{"compound": "trigonal Al2GaZn2", "space_group": "P-3m1", "method": "DFT (PBEsol)", "average volume per atom [A^3/atom]": 17.3}
{"compound": "rhombohedral Cd5S3Se2", "space_group": "R-3m", "method": "DFT (r2SCAN)", "average volume per atom [A^3/atom]": 21.3}
{"compound": "Pt4SnSi3S4", "space_group": "P1", "method": "DFT (r2SCAN)", "average volume per atom [A^3/atom]": 17.2}
{"compound": "orthorhombic Rh5Ti", "space_group": "Cmmm", "system": "at a pressure of 5 GPa", "method": "PET-MAD-S 1.6 (machine-learned potential)", "average volume per atom [A^3/atom]": 13.7}
{"compound": "rhombohedral Al2MgSe4", "space_group": "R-3m", "method": "BEEF-vdW", "average volume per atom [A^3/atom]": 25.6}
{"compound": "monoclinic Ga2Cu2SeTe3", "space_group": "C2", "system": "-3.6% (001) biaxial strain", "method": "DFT (PBEsol)", "average volume per atom [A^3/atom]": 24.4}
{"compound": "hexagonal ZnSrOTe", "space_group": "P63mc", "method": "SCAN", "average volume per atom [A^3/atom]": 23.3}
{"compound": "tetragonal SnCa3S4", "space_group": "P4/mmm", "system": "at a pressure of 6 GPa", "method": "hybrid DFT (HSE06)", "average volume per atom [A^3/atom]": 21.7}
{"compound": "hexagonal AlHf4PC2", "space_group": "P-6m2", "method": "hybrid DFT (HSE06)", "average volume per atom [A^3/atom]": 15.9}
{"compound": "tetragonal ScSbSe", "space_group": "P4/nmm", "method": "DFT (r2SCAN)", "average volume per atom [A^3/atom]": 24.4}
{"compound": "cubic AgAuMg2", "space_group": "Fm-3m", "system": "I4/mmm symmetry prior to optimization", "method": "PET-OMAD-S (machine-learned potential)", "average volume per atom [A^3/atom]": 17.4}
{"compound": "rhombohedral CaSrS2", "space_group": "R-3m", "method": "DFT-LDA", "average volume per atom [A^3/atom]": 23.6}
{"compound": "tetragonal GaZn2Ca3", "space_group": "P4/mmm", "method": "DFT (PBEsol)", "average volume per atom [A^3/atom]": 23.6}
{"compound": "W4Nb3Mo", "space_group": "Cm", "method": "HISS+SOC", "average volume per atom [A^3/atom]": 16.3}
{"compound": "orthorhombic IrCrSe", "space_group": "Cmcm", "method": "vdW-DF2", "average volume per atom [A^3/atom]": 20.1}
{"compound": "monoclinic SnCdCu2Te3S", "space_group": "Cm", "method": "DFT (PBEsol)", "average volume per atom [A^3/atom]": 27.0}